Computed values

the study of doping limits (r²SCAN, against HSE06's band edges) predicts that triclinic silver(I) tungstate [#2] has an n-type pinning energy below the CBM of 1.20 eV, an E_F − E_V at the p-type doping limit of 0.99 eV and a lower of the n-type and p-type doping limits of 0.99 eV.